First-principles data

Task: estimate the HSE06 on r2SCAN+rVV10 geometries result for Sr:HfO$_{2}$ in the antipolar Pbca phase, 3.12 cation% Sr, with compensating V_O on 1.56% of O sites (on a (111) polar-phase template at +2% epitaxial strain, in its own energetically favored orientation, one Hf$_{31}$SrO$_{63}$ quasirandom configuration) (remark: not checked against measurements).
Answer: energy referenced to the polar Pca21 film -6.6 meV per formula unit

Task: estimate the optB88-vdW//rev-vdW-DF2 result for CO* → C* + O* on Al/Rh-terminated RhAl(110) (remark: the same calculation in rev-vdW-DF2 missed its lab check).
Answer: barrier height from the adsorbed reactant to the transition state 2.67 eV and apparent activation barrier, referenced to the gas-phase reactant 0.86 eV

Q: What does PBEsol ΔSCF on r2SCAN+rVV10 geometries give for hydroxylated α-Al2O3(1-102), with 4.1 terminal OH and 4.1 bridging OH per nm²?
A: The O 1s core ionization energy at an interior site around 6 Å deep (from the vacuum level, calibrated to one experimental peak) is 535.87 eV.

Q: What does r2SCAN give for HfO$_{2}$, polar orthorhombic phase (Pca21) ((111) thin film, +1% epitaxial strain, lowest unconstrained path found for ferroelectric switching of 32 f.u.) (remark: not checked against measurements)?
A: The polarization switching barrier is 64.9 meV per formula unit.